{"compound": "ScHOSe", "space_group": "P2_1/m, monoclinic", "system": "same cell size and shape as LuHOSe", "method": "EV93", "directionally averaged hole effective mass (harmonic mean) [mₑ]": 0.786}
{"compound": "Ti2Ta5", "space_group": "I4/mmm", "method": "EAM (force field)", "c44 [GPa]": 81.42, "Poisson's ratio from the Hill-averaged bulk and shear moduli": 0.336, "polycrystalline longitudinal sound velocity [km s⁻¹]": 4.224, "transverse wave speed cT in a polycrystalline solid [km s⁻¹]": 2.099, "Debye temperature from elastic constants [K]": 267.7}
{"compound": "FeCo2Ni9", "space_group": "P4/mmm", "method": "HSE06", "remark": "doubtful: it includes the strain energy of another functional's geometry", "formation enthalpy [eV atom⁻¹]": -0.13}
{"compound": "Ir3Fe3Cu2", "space_group": "Cmmm, orthorhombic", "system": "-3.6% equibiaxial strain in (001)", "method": "LDA", "density of states N(E) averaged over approximately EF ± 0.2 eV [states/eV per atom]": 0.987, "spin polarisation near the Fermi level [%]": -2.16, "maximum local spin moment [Bohr magnetons]": 2.498}